First-principles data

TlSbP$_2$Se$_6$ (P2$_1$, #4), H at an interstitial site, in the growth environment that most promotes this defect by r²SCAN+rVV10 with HSE06 band edges (remark: further charges may be stable) → formation energy with the Fermi level at midgap 1.31 eV